| Formula | Symmetry | System | Functional | Remark | Result |
|---|---|---|---|---|---|
| Fm-3m KBr(100) on P63/mmc MoTe2(0001) | - | - | r2SCAN+rVV10 | - | ideal work of separation 0.215 J m⁻²; closest atomic contact across the interface 3.73 Å; interfacial dipole shift -0.266 eV |
| SrO(100) on cubic HfO₂(110), fit 3 | - | - | r2SCAN+rVV10 | - | ideal work of separation 1.95 J m⁻²; closest atomic contact across the interface 2.10 Å; interfacial dipole shift -2.25 eV |
| LuMg(100)/MgS(100) | - | - | r2SCAN+rVV10 with HSE06 band edges | this method failed a lab check: a barrier's change between two metals on one substrate | ΦBn 0.902 eV; ΦBp 2.93 eV |
| Ru(101̄1) on CoSi₂(110), fit 3 | - | - | r2SCAN+rVV10 | - | ideal work of separation 4.80 J m⁻²; closest atomic contact across the interface 2.28 Å; contact potential Vc 0.00262 eV |
| AgCl(110) on Ca₂SnO₄(101) | - | - | r2SCAN+rVV10 | - | ideal work of separation 1.07 J m⁻²; closest atomic contact across the interface 2.16 Å; interfacial dipole shift 1.83 eV |
| IrRuEr₂ | P4/mmm | (1 1 1) slab | r2SCAN | - | γ_surf 1.93 J m⁻² |
| Ag(100) on MnPd(001) | - | - | r2SCAN+rVV10 | - | ideal work of separation 3.05 J m⁻²; closest atomic contact across the interface 2.85 Å; contact potential Vc -0.349 eV |
| cubic CuI(110)/TiO₂(110) (P4₂/mnm) heterojunction | - | - | r2SCAN+rVV10 with HSE06 band edges | - | ΔEv (CuI relative to TiO₂) 2.33 eV; ΔEc (CuI relative to TiO₂) 1.51 eV |
| P-3m1 MgBr2(0001) on I-42d CuAlS2(110) | - | - | r2SCAN+rVV10 | - | ideal work of separation 0.176 J m⁻²; closest atomic contact across the interface 3.48 Å; interfacial dipole shift -0.0642 eV |
| bilayer with SnSe₂ on top of WSi₂N₄ | - | - | r2SCAN+rVV10 with HSE06 band edges | unreliable, as it has next to no gap; this method failed a lab check: barrier for holes | ΔEv (WSi₂N₄ relative to SnSe₂) 0.788 eV |
| Bi(0001)/K-terminated cubic perovskite-structured KMgF₃(001) | - | - | r2SCAN+rVV10 with HSE06 band edges | - | ΦBn 5.55 eV |
| bilayer with phosphorene on top of In2Se3-tet | - | - | r2SCAN+rVV10 with HSE06 band edges | this method failed a lab check: barrier for holes | ΔEv (In₂Se₃-tet relative to phosphorene) -0.114 eV |